Computed values

Calculations on Co₇NiSi₁₆ (Fm-3m) with anisotropic Eliashberg theory in r2SCAN yield an anisotropic Eliashberg Tc with the r2SCAN functional (incl. SOC correction, if any) of 0.1 K.

Calculations on Na2WOF6 (Cm) with BSE on r2SCAN yield a linear dichroism in O K-edge XAS of 7.81 Mb and an energy of the first O K-edge peak below the conduction band minimum (BSE) of 5.5 eV.